Computed values

Formula; Space group; Functional; Elastic stiffness c11 [GPa]; Elastic stiffness c12 [GPa]; Elastic stiffness c13 [GPa]; Elastic stiffness c33 [GPa]; Elastic stiffness c44 [GPa]
tetragonal Na2ScGaS4; I-4; LDA; 71.34; 34.18; 32.35; 23.63; 12.23